Simulation summary

1. adsorbed palladium cluster of 3 atoms on graphene, energetically best arrangement flat on the substrate: r2SCAN+rVV10 shortest Pd-Pd distance within the cluster 2.69 Å, shortest distance to a surface C atom 2.13 Å, net Bader charge on the cluster 0.37 e, net Hirshfeld spin moment on the cluster 0.0 μB, adhesion energy against the free cluster frozen in this shape (positive if bound) 2.24 eV
2. Pd cluster of 6 atoms on the hydroxylated α-Al2O3(0001) surface, with 15.3 bridging OH per nm², energetically best arrangement flat on the substrate: r2SCAN+rVV10 (remark: may include a change of the surface itself; the flat form may be barely stable, or a saddle; the flat form isn't level) shortest Pd-Pd distance within the cluster 2.51 Å, shortest distance to a surface H atom 2.15 Å, net Bader charge on the cluster -0.04 e, net Hirshfeld spin moment on the cluster 3.9 μB, adhesion energy against the free cluster frozen in this shape (positive if bound) 2.74 eV
3. supported Pd_4 cluster on bare TiN(100), energetically best arrangement flat on the substrate: r2SCAN+rVV10 shortest Pd-Pd distance within the cluster 2.68 Å, shortest distance to a surface N atom 2.11 Å, net Bader charge on the cluster -1.05 e, net Hirshfeld spin moment on the cluster 0.0 μB, adhesion energy against the free cluster frozen in this shape (positive if bound) 7.53 eV
4. Pd_4/m-HfO2(-111) (clean surface), lowest-energy 3D or upright configuration: r2SCAN+rVV10 shortest Pd-Pd distance within the cluster 2.52 Å, shortest distance to a surface O atom 2.12 Å, net Bader charge on the cluster -0.01 e, net Hirshfeld spin moment on the cluster 1.8 μB, adhesion energy against the free cluster frozen in this shape (positive if bound) 4.53 eV